| Formula | Case | Functional | Remark | Log10 of the uptake rate on Cu(111) over that on crystalline HfO2 (150 °C) | Log10 of the uptake rate on Cu(111) over that on crystalline HfO2 (250 °C) | Log10 of the uptake rate on Cu(111) over that on crystalline HfO2 (350 °C) |
|---|---|---|---|---|---|---|
| bare Cu(111) versus hydroxylated monoclinic HfO2(-111), with 2.3 terminal OH and 2.3 bridging OH per nm² | initial uptake of (cyclopentadienyl)tris(dimethylamido)hafnium with no inhibitor, precursor at 10 Pa | transition-state theory on rev-vdW-DF2//r²SCAN+rVV10 (no better than guessing on published processes) | this method missed its lab check on sticking probabilities; first steps on ideal surfaces, not a film's selectivity; this approach missed its lab check on selectivity; uptake on Cu(111) may be too high | -1.6 | -2.4 | -2.1 |